Simulation summary

Compound; Symmetry; Functional; Remark; net magnetization [μB/atom]
Fe1 Nb1 O3; Pnma, no. 62; r2SCAN+U; -; 0.60
Rb2CoO3; C2/m; r2SCAN+rVV10; -; 0.00
Ca2 Fe1 O3; P-3m1, no. 164; r2SCAN+U; the magnetic order is undecided; 0.67
Hf1 Nb1 Si4; Amm2, no. 38; r2SCAN; -; 0.00
As4 Ca3; Fdd2, no. 43; r2SCAN; -; 0.00
Pa2CoP2; P63/mmc; r2SCAN; the magnetic order is undecided; 0.07
Ca3 Ge1; Pnma, no. 62; PBE; -; 0.00
F3 Na3 O3 W1; R3, no. 146; r2SCAN; -; 0.00